Calculated properties

* PtMg₂BaSi in #107, neutral missing Mg atom, calculated in a cell of 25 atoms: r²SCAN average displacement of first-nearest-neighbor atoms away from the defect site 0.126 Å, displacement d_max of the most displaced host atom 0.214 Å
* ZrSc₃O in #8, neutral missing Zr atom (12-fold site), calculated in a cell of 30 atoms: r²SCAN average displacement of first-nearest-neighbor atoms away from the defect site 0.047 Å, displacement d_max of the most displaced host atom 0.110 Å
* CoFe₃ in #129, neutral missing Fe atom (site 1 of 3), calculated in a cell of 32 atoms: r²SCAN average displacement of first-nearest-neighbor atoms away from the defect site -0.088 Å, displacement d_max of the most displaced host atom 0.093 Å
* TiMoN2 in P63/mmc, neutral Ti-on-Mo antisite, 32-atom cell: r²SCAN average displacement of first-nearest-neighbor atoms away from the defect site -0.007 Å, displacement d_max of the most displaced host atom 0.019 Å
* Fe₁₅Si in #221, neutral missing Fe atom (site 2 of 4), calculated in a cell of 32 atoms: r²SCAN average displacement of first-nearest-neighbor atoms away from the defect site -0.119 Å, displacement d_max of the most displaced host atom 0.119 Å
* Al₃CuNiPdY₃ in #143, neutral Y antisite on the Al site, calculated in a cell of 27 atoms: r²SCAN average displacement of first-nearest-neighbor atoms away from the defect site 0.104 Å, displacement d_max of the most displaced host atom 0.164 Å
* Ga₃PdSc₄ in #25, neutral missing Sc atom (next to 3 Ga and 4 Pd), calculated in a cell of 32 atoms: r²SCAN average displacement of first-nearest-neighbor atoms away from the defect site 0.025 Å, displacement d_max of the most displaced host atom 0.103 Å
* GaMn₃Hf₂ in #166, neutral Ga antisite on the Hf site, calculated in a cell of 24 atoms: PBEsol average displacement of first-nearest-neighbor atoms away from the defect site -0.025 Å, displacement d_max of the most displaced host atom 0.059 Å
* CoLaAs₂ in #139, neutral missing Co atom, calculated in a cell of 32 atoms: r²SCAN average displacement of first-nearest-neighbor atoms away from the defect site -0.068 Å
* Ga₃Rh₄Sc in #166, neutral Sc antisite on the Rh site (14-fold site), calculated in a cell of 32 atoms: r²SCAN average displacement of first-nearest-neighbor atoms away from the defect site 0.039 Å, displacement d_max of the most displaced host atom 0.173 Å
* TiCuTlTe₃ in #2, neutral Tl antisite on the Te site (next to 3 Ti), calculated in a cell of 36 atoms: r²SCAN average displacement of first-nearest-neighbor atoms away from the defect site 0.263 Å, displacement d_max of the most displaced host atom 0.310 Å
* Sn₂Cd₂MgSe₅ in #8, neutral missing Se atom (next to 3 Cd and 3 Mg), calculated in a cell of 30 atoms: r²SCAN average displacement of first-nearest-neighbor atoms away from the defect site -0.114 Å, displacement d_max of the most displaced host atom 1.493 Å